Simulation summary

When the surface reaction MoOCl₃_ads → MoOCl₂_ads + Cl_ads on Mo(110) with 10.7 × 10¹⁴ cm⁻² of preadsorbed O (surface cell area 1.12 nm²) is calculated with rev-vdW-DF2 (remark: this method missed its lab check on clean surfaces' barriers; the layer has a lower arrangement that the search missed; the layer rearranges into a higher form than its reference, and a lower one may exist), the energy of the transition state relative to the gas-phase reactant is -2.78 eV and the energy of the transition state less that on the clean surface, both relative to the gas is 2.38 eV.
We ran optB88-vdW//rev-vdW-DF2 on the reaction CH3CH2OH* → CH2CH2OH* + H* on Ir(111) precovered with 2.9 PF3 per nm² (1.03 nm² cell) (remark: the same calculation in rev-vdW-DF2 missed its lab check on clean surfaces' barriers; any barrier to entering the layer is left out) and found that its energy of the transition state relative to the gas-phase reactant is -0.19 eV.